Simulation summary

## melt-quenched amorphous InGaZnO4 (quench rate 270 K/ps), Zn atom (bonded to 4 O; to 5 O without the defect; 3.28 Å from the defect) at an O vacancy holding two H (charge +2; as one H on metal and a hydroxyl; the missing O was bonded to 1 In, 1 Ga and 2 Zn; nearest metals Ga at 1.8 Å, Zn at 2.1 Å, In at 2.3 Å, Zn at 2.5 Å and Zn at 3.3 Å)
r2SCAN meta-GGA results
remark: such values missed their lab check; a learned potential made the glass
quadrupole coupling C_Q of ⁶⁷Zn: 21.3 MHz
field-gradient asymmetry η: 0.41